DFT results

Calculations on the etch step (*O)SiF3 + HCOOH(g) → *OH + SiF3(OCHO)(g) (HCOOH breaking the last Si-O back bond; once the site has reacted with 2 HF) on amorphous SiO2 with 4.1 OH per nm² (at the Si that starts bonded to F at 1.56, F at 1.57, F at 1.57 and O at 1.60 Å, whose 1.60 Å bond breaks, 1.45 nm² cell) with RPBE//r²SCAN+rVV10 (remark: not checked against measurements; a better way to the gas may need less; one patch of a glass that a learned potential made; one site of one small amorphous model; the surface is metastable, as it has a lower form) yield a desorption energy of the gas-phase product of -0.25 eV.
With DFT-LDA, we obtain for the Ruddlesden-Popper phase Ca2ZrO4 (Pbca phase, (001) film at a biaxial misfit strain of +2%, ideal RP parent-cell axes with a ≤ b) (remark: the same calculation in PBEsol on the r2SCAN+rVV10 structure missed its lab check) an ion-clamped dielectric constant in the a direction of 4.23, an ε∞ along b of 4.23 and a high-frequency dielectric constant along c of 4.08.
With scalar-relativistic ωB97M-V, we obtain for an isolated system of one neutral chromium atom and one neutral lead atom (lowest state found, referenced to the free atoms) (remark: not checked against measurements; lacks spin-orbit coupling, which matters here) a pair interaction energy at an interatomic distance of 1 Å of 191.0 eV, a pair interaction energy at an interatomic distance of 1.1 Å of 127.7 eV, a pair interaction energy at an interatomic distance of 1.2 Å of 86.17 eV, a pair interaction energy at an interatomic distance of 1.3 Å of 57.95 eV, a pair interaction energy at an interatomic distance of 1.4 Å of 38.37 eV and a pair interaction energy at an interatomic distance of 1.5 Å of 25.29 eV.
Calculations on Mn/GaS monolayer with one upper-face S monovacancy (one Mn atom, no substrate) with rev-vdW-DF2 on r²SCAN+rVV10 geometries (remark: the same calculation in r2SCAN+rVV10 missed its lab check) yield an adsorption energy at the most stable site, relative to the isolated atom (positive = bound) of 3.12 eV, a saddle-point energy for permeation relative to the free atom of -0.52 eV, a ΔE at the most stable site, relative to an adatom on the defect-free sheet of -2.80 eV and an ETS for penetration vs. adatom on the pristine sheet of -0.20 eV.
Calculations on an O atom (neighbours Ga at 1.86 Å (which has 4 O), Ga at 1.88 Å (4 O), Ga at 1.88 Å (4 O); 2.98 Å from the defect) at an O vacancy holding one H (charge +1; as H on metal; the missing O was bonded to 1 In, 1 Ga and 1 Zn; nearest metals Zn at 1.8 Å, In at 2.2 Å, Ga at 2.7 Å, Zn at 3.3 Å and Zn at 3.7 Å) in amorphous In-Ga-Zn oxide (In:Ga:Zn = 1:3:2) with LAK ΔSCF on r²SCAN geometries (remark: not checked against measurements; a learned potential made the glass; without the cell's charged background, about 0.2 eV higher per unit of positive charge) yield an O 1s chemical shift in binding energy, referenced to the average of all O sites in the defect-free film of 1.15 eV.
Calculations on an isolated system of one neutral magnesium atom and one neutral bromine atom (head-on approach along the lowest potential curve found, at the stated c.m. energy) with scalar-relativistic LDA (remark: not checked against measurements; the basis may hold a barely bound electron too tightly) yield a closest-approach distance at 300 eV of 0.695 Å.
Calculations on CHCHCHCHCH(ads) on Ni(111) with r²SCAN+rVV10//rev-vdW-DF2 (remark: the same calculation in rev-vdW-DF2 missed its lab check) yield a formation energy with CH4(g) and H2(g) as reference states of 5.28 eV.
With DFT (PBEsol), we obtain for the W solute–vacancy exchange jump into a neighboring Al site of Al (#225) (2.83 Å hop along (0, 0.5, 0.5) in fractional coordinates) (remark: not checked against measurements) an energy barrier Eb of 2.15 eV.
With r²SCAN on r²SCAN+rVV10 geometries, we obtain for a surface Al atom (bonded to 6 O; 0.7 Å below the adsorbate-free surface's top heavy atom) beside the adsorbed product of the step SiMe3Cl → SiMe3* + Cl* on clean α-Al2O3(0001) slab (adsorbed at an areal density of 0.73/nm²) (remark: the product may have lower forms) an Al Bader charge (ground state) of 2.49 e and a final-state Bader charge of Al, including the core-hole charge of 2.92 e.
With PBEsol ΔSCF on r²SCAN+rVV10 geometries, we obtain for a W atom (in C10H24N3W; bonded to 3 N, and to Ru of the surface) of reacted W(NtBu)2(NMe2)2 (split into C10H24N3W (on Ru) and C2H6N (on Ru)) on bare (0001)-oriented ruthenium surface (adsorbed at an areal density of 0.63/nm²) (remark: not checked against measurements; other products may be lower; less sure for a transition metal in a compound) a core-level W 4f7/2 binding-energy shift (relative to W bonded to 4 N in gaseous W(NtBu)2(NMe2)2, after adding the adsorbate-free surface's work function) of -0.74 eV.
With r2SCAN meta-GGA, we obtain for Co_i diffusion in 4H-SiC (path: the lowest for long-range travel within one plane, charge +1) (remark: the supercell may bias an open shell's anisotropy; not checked against measurements) a lowest eigenvalue of the saddle-point elastic dipole tensor relative to the orientation-averaged ground state (positive for lattice expansion) of -0.4 eV, an intermediate principal component of the activation elastic dipole, saddle point minus orientation-averaged ground state (positive if it expands the crystal) of 8.5 eV and a max. principal value of the migration dipole tensor, transition state minus orientational average of the ground state (> 0 for expansion) of 18.1 eV.
With r²SCAN+rVV10, we obtain for the etch step (*Ge)2(*SiH)GeH + Cl2(g) → (*Ge)(*SiH)GeHCl + *GeCl (Cl2 breaking the Ge-Ge back bond) on Si0.5Ge0.5(100)-(2×1) surface, each dimer atom capped by one H (surface area of 1.22 nm² per cell) (remark: one random arrangement of the alloy) a length of the new Ge-Cl bond in the product (shorter of two) of 2.20 Å and a length of the new Ge-Cl bond in the product (longer of two) of 2.27 Å.
Calculations on a Ga atom (bonded to 4 O; 3.44 Å from the defect) at an O vacancy holding one H (charge -1; as H on metal; the missing O was bonded to 3 Ga; nearest metals Ga at 1.6 Å, Ga at 1.9 Å, Ga at 2.4 Å, Ga at 3.2 Å and Ga at 3.5 Å) in amorphous-phase Ga2O3 with r2SCAN meta-GGA (remark: not checked against measurements; a learned potential made the glass; metals trap two of the electrons, and in HSE06 such forms are almost never as stable as charge +1; without the cell's charged background, about 0.2 eV higher per unit of positive charge; with the core hole its sign may differ) yield an initial-state Ga 1s binding energy relative to the average for gallium in the defect-free film of 0.12 eV and an initial-state chemical shift of the Ga 1s XPS binding energy from the same atom's defect-free value of 0.08 eV.
With harmonic transition-state theory on RPBE//rev-vdW-DF2, we obtain for TaF2_ads → TaF_ads + F_ads on silicon-terminated TaSi2(10-12) a log10 of the forward rate constant in s⁻¹ at 200 °C of 10.2, a log10 of the forward rate constant in s⁻¹ at 300 °C of 10.5, a log10 of the forward rate constant in s⁻¹ at 400 °C of 10.8 and a log10 of the site-normalized backward rate constant in s⁻¹ at unit coverages, 300 °C of 9.1.
With r2SCAN meta-GGA, we obtain for Si at the Σ9 (221)[1-10] symmetric tilt grain boundary in fcc Ir (one solute atom per 0.89 nm²) (remark: not checked against measurements) a solute energy at the fracture surface, left in place after cleavage, relative to substitutional solution in bulk Ir (negative = segregates) of -1.45 eV.
Calculations on interstitial H at the coincidence interface of Al-terminated θ-CuAl2(001) with TiN(001) (most energetically favourable site, 1 impurity atom per 0.72 nm², cell matching 1:4, misorientation 0°, strain on TiN 0.3%/0.3%) with r2SCAN meta-GGA (remark: an idealized interface, with no sites tried inside the TiN) yield a minimum H-Ti distance from the solute of 1.88 Å, a minimum H-Al distance from the solute of 1.95 Å and a V_Vor(H solute) of 11.7 Å3.